DFT results

With r2SCAN+SOC, we obtain for tin-site antimony in Ga1 Ir2 Sn1 Sr1 [Cmme] (sublattice concentration 1/6) an average DOS within approximately ±0.4 eV of the Fermi level of 0.441 states/eV per atom.
Calculations on a neutral nitrogen self-interstitial in N4 Ta3 V1 [P-6m2] (pure-element reservoirs, 32-atom supercell) with HSE06 (remark: doubtful: it includes the strain energy of another functional's geometry) yield an energy of formation of 4.3 eV.
Calculations on the (100) facet of As1 La1 Ni1 Rh1 Sn1 [P4/nmm] (4.3 Å thick) with HSE06 yield an average DOS within approximately ±0.2 eV of the Fermi level of 0.534 states/eV per atom.
Calculations on Pb substituting for Al (site 2 of 3) in Ti2CuAl3 [P3m1] (16.7% Pb) with PBEsol yield an average DOS within approximately ±0.4 eV of the Fermi level of 0.784 states/eV per atom.
Calculations on a neutral Cu vacancy in TiPt9Cu2 [P4/mmm] (48-atom cell, from the pure elements) with PBEsol yield an energy of formation of 1.2 eV.
Calculations on Ag1 Bi1 Cl6 Rb2 [I4/m] with PET-OMAD-S (machine-learned potential) yield a volume per atom of 29 Å³ per atom.
Calculations on V8Ru [I4/mmm] with BLYP yield an average DOS within approximately ±0.2 eV of the Fermi level of 1.279 states/eV per atom.
Calculations on Se substituting for Pb (site 1 of 2) in Pb3O4 [Pbam] (1 in 12) with DD-r2SCANH yield a computed max. energy gap near E_F of 2.379 eV and a computed electronic gap between occupied and empty levels of 2.379 eV. When undoped Pb3O4 (red lead, P42/mbc) is measured, the band gap is 2.25 eV.
With HSE03, we obtain for the (100) surface of Ti3Ag [P4/nmm] (5.7 Å film) (remark: doubtful: it includes the strain energy of another functional's geometry) a specific surface energy of 1.8 J/m2.
With r2SCAN+D3(BJ)+SOC, we obtain for the (100) facet of β-SrHfS3 (14.1 Å thick) an E_vac − E_CBM of 4.3 eV.
Calculations on Co2 Sb2 Sr1 [I4/mmm] with PBEsol yield a polycrystalline transverse sound velocity of 2.322 km/s and a Debye temperature from elastic constants of 282.0 K.
Calculations on a neutral missing aluminum atom in Al1 Ca4 Cu3 [Pmm2] (pure-element reservoirs, 32-atom supercell) with HSE06 (remark: doubtful: it includes the strain energy of another functional's geometry) yield an energy of formation of 0.6 eV.